DFT results

Q: What does r2SCAN0 give for AlAsO4 (I-4)?
A: The theoretical band gap is 7.53 eV.

Task: estimate the SevenNet-0 (machine-learned potential) result for the Pd-Ni compound PdNi (Pmmn).
Answer: volume 13.3 Å³ per atom

Q: What does r2SCAN+D3(BJ) give for a (010)-oriented surface of In2AlAsSb2 (Imm2) (19.8 Å thick film)?
A: The ionization energy is 4.78 eV.

Task: estimate the rev-vdW-DF2 result for cesium aluminum sulfide (CsAlS2) (C2/c).
Answer: hole mass (harmonic mean over directions) 1.914 m_e

Task: estimate the DFT (PBEsol) result for fluorite CdF2 (Fm-3m).
Answer: hole mass (harmonic mean over directions) 2.739 m_e

Task: estimate the hybrid DFT (HSE06) result for a (10-10)-oriented surface of w-BN (8.8 Å thick film).
Answer: ionization energy 7.16 eV

Task: estimate the DFT (PBEsol) result for the (100) surface of orthorhombic NiGe (Pnma) (10.7 Å film).
Answer: work function 4.72 eV

Task: estimate the PW91 result for a sheet of Zr2TeSe3.
Answer: theoretical band gap 0.00 eV